LDA run on tetragonal ordered CuI0.5Cl0.5 (P-4m2) (remark: doubtful: the cell and its end members may not have kept one structure) finished: mixing enthalpy with respect to F-43m CuI and F-43m CuCl = 28.80 meV atom⁻¹
WC run on cubic ordered CuI0.25Cl0.75 (P-43m) (remark: doubtful: it includes the strain energy of another functional's geometry) finished: mixing enthalpy with respect to F-43m CuI and F-43m CuCl = 17.77 meV atom⁻¹